Formula	Space group	Case	Method	Electron affinity [eV]
Zn4B6O13	I-43m	(110)-oriented surface, outermost layer half a layer of Zn, subsurface 2 O, from the bulk band edges	DFT (r2SCAN)	3.0
Zn2SnGeP4	I-4	(110)-oriented surface, outermost layer P, subsurface ZnGe, from the bulk band edges	hybrid DFT (HSE06)	3.9